VRuRhZn (F-43m), Mo substituting for V, 1 in 8; mBEEF (remark: doubtful: it includes the strain energy of another functional's geometry); substitution energy 1.60 eV
Sr4Hf2Ti2O11 (No. 6); GGA-PBEsol; density of states within about 0.4 eV of the Fermi level 0.275 states/eV per atom; energy of mixing from Sr4Ti4O11 and Sr4Hf4O11 in the Pmm2 structure 17.08 meV/atom
ilmenite nickel titanate (No. 148), Cu-on-Ni substitution (Cu_{Ni}), 12.5% Cu doping; TM (remark: not the ground state; doubtful: the moment doesn't fit the electron count, so bands are partly filled on this k-mesh); net spin moment of the cell 13.96 μB; largest spin moment on one atom 1.596 μB
Y2AuP2O (No. 12), Cl-on-O substitution (Cl_{O}), 1/6 substitution; r²SCAN; substitution energy 3.49 eV
LaRhGa5 (No. 123), Zn-on-Ga substitution (Zn_{Ga}) (12-fold site), 1/20 substitution; GGA-PBEsol; density of states within about 0.4 eV of the Fermi level 0.338 states/eV per atom
Fe6AlGe (No. 123); r²SCAN; lattice constant a 3.647 Å; lattice constant c 7.309 Å
Ni3Sn (No. 194); HSE03; density of states within about 0.2 eV of the Fermi level 0.368 states/eV per atom
Co5Cu2 (P3m1); EAM (force field); bulk modulus 160 GPa
Ba2SrB2O6 (No. 12); r²SCAN; volume 14.7 Å³/atom
Sc2SbAsO8 (No. 2); r²SCAN; onset of strong absorption (10 per μm) 4.307 eV; reflectance at 589 nm 12.87 %; refractive index at 589 nm 2.119; extinction coefficient at 589 nm 0.000; refractive index at 193 nm 2.227; extinction coefficient at 193 nm 0.996
Ti2NbSb (P4/mmm), (110) surface, 9.7 Å film; r²SCAN; surface energy 1.43 J/m2
Hf3ZrO (Pm-3m), N substituting for O, 1 in 8; DFT-LDA; density of states within about 0.4 eV of the Fermi level 0.780 states/eV per atom